Crystal, Symmetry, Theory, Overall share of the valence edge's spins on one axis in HSE06 [%], Valley splitting of the valence edge in HSE06 [meV]
orthorhombic barium iridium hydride (Ba2IrH5), "Pmn21, orthorhombic", HSE06 with spin-orbit coupling, 100, 0.000